Simulation summary

According to DFT-r2SCAN, a (110)-oriented surface of tetragonal Ta-Cu-Al compound TaCu2Al (P4/mmm) (8.1 Å film) (remark: doubtful) has a density of states within about 0.2 eV of the Fermi level of 0.511 states/eV per atom.

According to r2SCAN+D3(BJ), W3Se5S (Cm) (remark: doubtful) has a mean electron effective mass of 0.69 electron masses.

According to r2SCAN+rVV10, Pb substituting for Sb (site 1 of 2) in SnSb4Te7 (P-3m1) (1 in 12) (remark: doubtful) has a substitution energy of -0.6 eV.

According to DFT-HSE06, orthorhombic AlMo4GeC2 (Amm2) has a density of states within about 0.4 eV of the Fermi level of 0.458 states/eV per atom.

At the DFT (LDA) level, Tl3CdSb (P21/m) (remark: doubtful: it includes the strain energy of another functional's geometry) shows a formation energy of 0.1 eV per atom.

At the DFT-PBEsol level, Ba2SrMg (P4/mmm) shows a formation energy of 0.0 eV per atom.

According to HSE12s, a thin (0001)-oriented layer of Mg-Bi compound Mg3Bi2 (about 14 Å thick, with As for the outermost Bi) has an electron affinity of 5.1 eV.

According to r2SCAN+D3(BJ)-ATM, a (110)-oriented surface of orthorhombic BeCd2O3 (beryllium cadmium oxide) (Cmc2_1) (10.0 Å film) has an electron affinity of 4.9 eV.

At the r2SCAN+SOC level, Ti_Mo (site 3 of 4) in cubic Nb-Mo compound Nb3Mo13 (Pm-3m) (1 in 26) (remark: doubtful: it includes the strain energy of another functional's geometry) shows a substitution energy of -0.4 eV.

At the DFT (LDA) level, Ge substituting for Al in CaAl2B2O7 (R32) (1 in 8) shows a net spin moment of the cell of 1 μB and a largest spin moment on one atom of 0.589 μB.

At the evGW0@r2SCAN level, WCl3Br (C2/m) (remark: doubtful) shows a calculated widest gap near the Fermi level of 1.573 eV.

According to DFT (LDA), a neutral Zr vacancy (next to 5 Se and 1 Te) in a sheet of Zr2Se3Te (24-atom cell, from the pure elements) (remark: doubtful: it includes the strain energy of another functional's geometry) has a formation energy of 5.5 eV.